r2SCAN gives Sc$_{3}$Hf$_{2}$Co$_{2}$ in C2/m a mean Bader basin volume (Sc) of 12.8 Å³, a mean Bader basin volume (Hf) of 23.8 Å³ and a mean Bader basin volume (Co) of 24.3 Å³.

r2SCAN+rVV10 predicts that Ba$_{3}$Sn$_{2}$P$_{4}$ in C2/c has a mean Bader basin volume (Ba) of 29.2 Å³, a mean Bader basin volume (Sn) of 24.9 Å³ and a mean Bader basin volume (P) of 37.1 Å³.

r2SCAN+rVV10 predicts that YSbI$_{6}$ in C2 has a mean Bader basin volume (Y) of 15.9 Å³, a mean Bader basin volume (Sb) of 22.8 Å³ and a mean Bader basin volume (I) of 49.3 Å³.

r2SCAN gives SrTaO$_{3}$ in Imma a mean Bader basin volume (Sr) of 16.4 Å³, a mean Bader basin volume (Ta) of 9.9 Å³ and a mean Bader basin volume (O) of 13.0 Å³.